(100)-oriented AlBa2O6Sb surface (Fm-3m), terminated by half a plane of Ba2O2, with AlSbO4 beneath by DFT (r2SCAN) → outward relaxation of surface Ba atoms relative to the slab center -0.07 Å, outward relaxation of surface O atoms relative to the slab center 0.02 Å